Calculated properties

[r2SCAN meta-GGA] TiSnO4 (I-4m2), at 600 K: a-axis κ_ph within one 100 nm crystallite = 4.6 W m⁻¹ K⁻¹, b-axis lattice thermal conductivity of a single 100 nm grain = 4.6 W m⁻¹ K⁻¹, lattice thermal conductivity along the c axis within a single 100 nm grain = 2.1 W m⁻¹ K⁻¹
[r2SCAN meta-GGA] Mg₃CdO₄ (#31), at 600 K: a-axis κ_ph within one 100 nm crystallite = 5.6 W m⁻¹ K⁻¹, b-axis lattice thermal conductivity of a single 100 nm grain = 4.6 W m⁻¹ K⁻¹, lattice thermal conductivity along the c axis within a single 100 nm grain = 7.1 W m⁻¹ K⁻¹
[r2SCAN meta-GGA] Pt4SeS3 (P-4m2), at 300 K: a-axis κ_ph within one 100 nm crystallite = 19 W m⁻¹ K⁻¹, b-axis lattice thermal conductivity of a single 100 nm grain = 19 W m⁻¹ K⁻¹, lattice thermal conductivity along the c axis within a single 100 nm grain = 13 W m⁻¹ K⁻¹
[r2SCAN meta-GGA] Ba₃Sc₂H₂O₅ (#139), at 300 K: a-axis κ_ph within one 100 nm crystallite = 5.0 W m⁻¹ K⁻¹, b-axis lattice thermal conductivity of a single 100 nm grain = 5.0 W m⁻¹ K⁻¹, lattice thermal conductivity along the c axis within a single 100 nm grain = 1.1 W m⁻¹ K⁻¹
[r2SCAN meta-GGA] LaCrS₃ (#62), at 600 K: a-axis κ_ph within one 100 nm crystallite = 1.4 W m⁻¹ K⁻¹, b-axis lattice thermal conductivity of a single 100 nm grain = 3.2 W m⁻¹ K⁻¹, lattice thermal conductivity along the c axis within a single 100 nm grain = 1.5 W m⁻¹ K⁻¹
[r2SCAN+U] BaLaMnNbO6 (P1), at 300 K: a-axis κ_ph within one 100 nm crystallite = 2.1 W m⁻¹ K⁻¹, b-axis lattice thermal conductivity of a single 100 nm grain = 1.8 W m⁻¹ K⁻¹, lattice thermal conductivity along the c axis within a single 100 nm grain = 1.8 W m⁻¹ K⁻¹
[r2SCAN+rVV10] CsTmSiS₄ (#19), at 600 K: a-axis κ_ph within one 100 nm crystallite = 0.55 W m⁻¹ K⁻¹, b-axis lattice thermal conductivity of a single 100 nm grain = 0.75 W m⁻¹ K⁻¹, lattice thermal conductivity along the c axis within a single 100 nm grain = 0.28 W m⁻¹ K⁻¹
[r2SCAN meta-GGA] CuZn(SO₄)₂ (#14), at 300 K: a-axis κ_ph within one 100 nm crystallite = 1.9 W m⁻¹ K⁻¹, b-axis lattice thermal conductivity of a single 100 nm grain = 2.4 W m⁻¹ K⁻¹, lattice thermal conductivity along the c axis within a single 100 nm grain = 2.4 W m⁻¹ K⁻¹
[r2SCAN meta-GGA] YMnAlS4 (Imma), at 300 K: a-axis κ_ph within one 100 nm crystallite = 2.1 W m⁻¹ K⁻¹, b-axis lattice thermal conductivity of a single 100 nm grain = 2.5 W m⁻¹ K⁻¹, lattice thermal conductivity along the c axis within a single 100 nm grain = 2.1 W m⁻¹ K⁻¹
[r2SCAN meta-GGA] LaYO2Se (P21/m), at 300 K: a-axis κ_ph within one 100 nm crystallite = 2.3 W m⁻¹ K⁻¹, b-axis lattice thermal conductivity of a single 100 nm grain = 6.5 W m⁻¹ K⁻¹, lattice thermal conductivity along the c axis within a single 100 nm grain = 3.5 W m⁻¹ K⁻¹
[r2SCAN meta-GGA] neodymium oxytungstate (#19), at 300 K: a-axis κ_ph within one 100 nm crystallite = 2.0 W m⁻¹ K⁻¹, b-axis lattice thermal conductivity of a single 100 nm grain = 2.0 W m⁻¹ K⁻¹, lattice thermal conductivity along the c axis within a single 100 nm grain = 2.0 W m⁻¹ K⁻¹
[r2SCAN meta-GGA] SnGeMoO6 (P42nm), at 600 K: a-axis κ_ph within one 100 nm crystallite = 4.4 W m⁻¹ K⁻¹, b-axis lattice thermal conductivity of a single 100 nm grain = 4.4 W m⁻¹ K⁻¹, lattice thermal conductivity along the c axis within a single 100 nm grain = 4.9 W m⁻¹ K⁻¹
[r2SCAN+U] CaV₂O(PO₄)₂ (#62), at 600 K: a-axis κ_ph within one 100 nm crystallite = 1.5 W m⁻¹ K⁻¹, b-axis lattice thermal conductivity of a single 100 nm grain = 1.7 W m⁻¹ K⁻¹, lattice thermal conductivity along the c axis within a single 100 nm grain = 0.97 W m⁻¹ K⁻¹
[r2SCAN+rVV10] Sr₂ZnBiSb (#36), at 300 K: a-axis κ_ph within one 100 nm crystallite = 1.1 W m⁻¹ K⁻¹, b-axis lattice thermal conductivity of a single 100 nm grain = 0.66 W m⁻¹ K⁻¹, lattice thermal conductivity along the c axis within a single 100 nm grain = 0.82 W m⁻¹ K⁻¹
[r2SCAN meta-GGA] calcium zirconate (#148), at 600 K: a-axis κ_ph within one 100 nm crystallite = 4.1 W m⁻¹ K⁻¹, b-axis lattice thermal conductivity of a single 100 nm grain = 4.1 W m⁻¹ K⁻¹, lattice thermal conductivity along the c axis within a single 100 nm grain = 3.0 W m⁻¹ K⁻¹
[r2SCAN+U] MoO(PO₄) (#9), at 300 K: a-axis κ_ph within one 100 nm crystallite = 4.9 W m⁻¹ K⁻¹, b-axis lattice thermal conductivity of a single 100 nm grain = 2.4 W m⁻¹ K⁻¹, lattice thermal conductivity along the c axis within a single 100 nm grain = 4.3 W m⁻¹ K⁻¹